When orthorhombic AlSeBr (space group Pca2_1) is calculated with r²SCAN+rVV10, the volume is 27.9 Å³/atom.
We ran r²SCAN+D4 on orthorhombic Si2Se3Cl2 (space group Imm2) and found that its volume is 26.9 Å³/atom.